DFT results

DFT (PBEsol) gives Li2Zn2SbP (P-4m2) (remark: doubtful: the gap is so narrow that the bands may be inverted) an effective mass of electrons of 0.08 m0.
r2SCAN+D3(BJ) predicts that ordered In$_{0.5}$Ga$_{0.5}$N (No. 12) (remark: doubtful) has an effective mass of electrons of 0.26 m0.
non-SCC DFTB+LJ (tight binding) gives a two-dimensional (2D) nanosheet of BN (No. 42) (2 layers) an effective mass of electrons of 0.52 m0.
rev-vdW-DF2 predicts that a two-dimensional (2D) nanosheet of 2H-MoTe$_2$ (No. 194) (3 layers) has an effective mass of electrons of 0.53 m0.
revTPSS predicts that TiSnGe₄O₁₂ (No. 5) has an effective mass of electrons of 0.49 m0.
DFT (PBEsol) gives Mg$_4$Ge$_2$SnSiN$_8$ (No. 1) an effective mass of electrons of 0.26 m0.
PBEsol+D3(BJ) predicts that ordered CaTe$_{0.75}$Se$_{0.25}$ (No. 221) has an effective mass of electrons of 0.30 m0.
DFT (PBEsol) gives ordered AlP$_{0.2}$As$_{0.8}$ (No. 8) (remark: doubtful) an effective mass of electrons of 0.31 m0.
r2SCAN meta-GGA predicts that rock salt LiBr has an effective mass of electrons of 0.36 m0.
DFT-LDA predicts that a two-dimensional (2D) nanosheet of Bi$_3$SbTe$_6$ (No. 6) (2 layers) has an effective mass of electrons of 0.08 m0.
DFT (PBE) gives PbCd5S5Te (Cm) an effective mass of electrons of 0.35 m0.
mBJ predicts that ZnSn$_3$O$_4$ (No. 25) has an effective mass of electrons of 0.55 m0.